| compound | space group | system | method | remark | result |
|---|---|---|---|---|---|
| O on N's site in a stack of amorphous SiO2 between TaN(001) electrodes with 4.0 more O per nm² | - | in the electrode's outer plane at interface 1, at a site bonded to 5 Ta, 8.0×10¹³ per cm² | LAK | one site in one model | net atomic charge of O from Bader analysis -1.43 e |
| amorphous indium zinc oxide with an atomic In:Zn ratio of 1:3 | - | O atom (bonded to 1 In and 2 Zn; 3.86 Å from the defect) at interstitial H (charge -1; as a hydroxyl; nearest metals Zn at 2.2 Å, Zn at 2.4 Å, Zn at 2.4 Å, In at 2.6 Å and Zn at 2.7 Å) | HSE06 on r2SCAN geometries | such values missed their lab check; a learned potential made the glass; it may ionize in a larger cell; metals trap two of the electrons, and in HSE06 such forms are almost never as stable as charge +1; includes a lasting rearrangement of the glass | oxygen-17 quadrupolar coupling C_Q 2.98 MHz |
| baddeleyite-type hafnia | - | N–Al defect pair (N(O)–Al(Hf)), charge +1, spin 1/2, on the O site with 3 Hf at a mean 2.08 Å, about C1 symmetry, nucleus: Al with 4 O at 1.86 to 1.89 Å and 1 N at 1.88 Å, part of the defect, 1.88 Å from the atom with the most spin | r2SCAN on HSE06 geometries | this charge is never the stable one; the isotropic part lacks core polarization | isotropic ²⁷Al HFCC -30.6 MHz; ²⁷Al anisotropic hyperfine constant b (A∥ = a + 2b) 1.07 MHz |
| dissociative ionization of gas-phase TaO2H by electron impact to give Ta(O)H⁺ + O + 2e⁻ | - | - | r2SCAN-D4//ωB97X-D3(BJ) | not checked against measurements; a ground state's spin is unsure | E_th (thermochemical, 0 K) 15.14 eV |
| amorphous SiO2 with 4.1×10¹⁴ OH/cm² | - | reaction O-[C3H9Si]* + RuCp2 → O-Ru(C5H5)* + [C3H9Si]C5H5 (RuCp2 = bis(cyclopentadienyl)ruthenium) at a full inhibitor layer of (dimethylamino)trimethylsilane (bound by SiMe3(NMe2) + H* → SiC3H9* + C2H7N; 2.8 per nm²), less one molecule per cell,, 1.45 nm² periodic slab, gas held at 10 Pa | transition-state theory on HSE06-D3(BJ)//r2SCAN+rVV10 | not checked against measurements; a higher saddle may lie on the way; an unconfirmed saddle; one patch of a glass that a learned potential made; the slab has a lower form; with estimated vibrations | base-10 logarithm of the per-site net rate in s⁻¹ at 150 °C, assuming no competing reactions -43.5; base-10 logarithm of the per-site net rate in s⁻¹ at 250 °C, assuming no competing reactions -35.3; base-10 logarithm of the per-site net rate in s⁻¹ at 350 °C, assuming no competing reactions -29.8 |
| monoclinic HfO2(001)/amorphous SiO2 stack | - | O atom (bonded to 1 Si at 1.71 Å and 2 Hf at 2.07 to 2.16 Å; 3.0 Å from the defect's centre; 0.2 Å into the monoclinic HfO2 from the interface) at interstitial H (charge +1; 2.2 Å into the amorphous SiO2 from the interface) in a stack | r2SCAN ΔSCF on HSE06 geometries | atoms' shifts narrowly missed their lab check; one small model of the interface; includes a wider rearrangement of the stack | O 1s binding energy shift with respect to the same atom without the defect 2.07 eV |
| monoclinic NiBi2 | C2/m | structure optimized with r2SCAN, axes chosen so that a > c > b | PBEsol + Boltzmann transport with a constant mean free path | the same calculation in r2SCAN missed its lab check; the mean Hall coefficient's sign depends on the scattering that is assumed | directionally averaged low-field Hall coefficient R_0 at T = 295 K -1.63 ×10⁻¹⁰ m³/C |
| the gas-phase ion-pair formation e⁻ + ReF → Re⁺ + F⁻ + e⁻ | - | - | CCSD(T)//ωB97X-D3(BJ) | not checked against measurements; includes a large, rough spin-orbit shift; a ground state's spin is unsure | E_th (thermochemical, 0 K) 8.68 eV |
| free-standing ZrO2 slab (parent phase: polar orthorhombic Pca21, orientation: (001), cation layers: 6) | - | bulk P ∥ c, 1×2 cell, 3 × [F⁻(ads) on the +P face, substitutional F_O on the −P face] per 53 Å² cell | r2SCAN+rVV10 | not checked against measurements | avg. cation Bader charge, cation layer no. 1 from positive polar face 2.67 e; avg. cation Bader charge, cation layer no. 2 from positive polar face 2.68 e; avg. cation Bader charge, cation layer no. 3 from positive polar face 2.68 e; avg. cation Bader charge, cation layer no. 4 from positive polar face 2.67 e; avg. cation Bader charge, cation layer no. 5 from positive polar face 2.68 e; avg. cation Bader charge, cation layer no. 6 from positive polar face 2.67 e |
| ZrO2:Ba (Pca2₁, 3.12% cation-site substitution, 1.56% of O sites vacant for charge balance) | - | relaxed lattice parameters and positions (zero stress), one Zr31BaO63 SQS, no configurational averaging | DFT (LDA) | not checked against measurements | bulk modulus K (VRH) 207 GPa; arithmetic mean of the Voigt and Reuss shear moduli 102 GPa |
| CHCC* → CH* + C2* on Al-terminated Al3Ti(110) | - | - | r2SCAN+rVV10//rev-vdW-DF2 | the same calculation in rev-vdW-DF2 missed its lab check | activation barrier relative to the adsorbed reactant 1.76 eV |
| gas-phase dissociative ionization e⁻ + AsMe2(SMe) → AsMe2 + SMe⁺ + 2 e⁻ | - | - | CCSD(T)//ωB97X-D3(BJ) | not checked against measurements | E_th (thermochemical, 0 K) 11.83 eV |
| gaseous SiH2(CF3) | - | name: dihydrido(trifluoromethyl)silicon | ωB97M-V//ωB97X-D3(BJ) | - | Si 3p contribution to the hole orbital after ionisation without geometry relaxation 74 %; Si 3s contribution to the hole orbital after ionisation without geometry relaxation 10 %; H 1s contribution to the hole orbital after ionisation without geometry relaxation 5 %; vacated-MO fraction outside the free atoms' occupied AO shells (vertical ionization) 5 %; √⟨r²⟩ of the orbital emptied upon vertical ionization 1.6 Å |
| polar Pca2₁ phase of HfO2 with 3.12 cat.% Sc and 3.12 cat.% Nb | - | σ = 0, Hf30ScNbO64 SQS (one configuration), homogeneous P reversal through P4_2/nmc | r2SCAN+rVV10 | not checked against measurements | ferroelectric switching barrier 80.2 meV per formula unit; reaction energy of polarization switching, E_final − E_initial, without dopant rearrangement -0.3 meV per formula unit; half the switched polarization along c 54.0 μC/cm2 |
| HfZrO4 | P21 | interstitial Cu, an ordered alloy | hybrid DFT (HSE06) | a lower state may be missing; the carriers may be the host's own; less sure for a partly filled d or f shell; the host's gap may be too narrow; this method missed its lab check | ε(3+/2+) − E_v 0.38 eV; E_c − ε(3+/2+) 5.36 eV; ε(2+/1+) − E_v 2.15 eV; E_c − ε(2+/1+) 3.60 eV; ε(1+/1-) − E_v 4.63 eV; E_c − ε(1+/1-) 1.12 eV |
| wurtzite-structure GaN containing 4.17 at.% zinc and 4.17 at.% zirconium relative to total cations | - | zero stress, one Ga44Zn2Zr2N48 SQS supercell, coherent switching path through the planar layered-hexagonal structure | DFT-PBEsol | not checked against measurements | ferroelectric switching barrier 405.5 meV per formula unit; reaction energy of polarization switching, E_final − E_initial, without dopant rearrangement 1.0 meV per formula unit; half the switched polarization along c 131.2 μC/cm2 |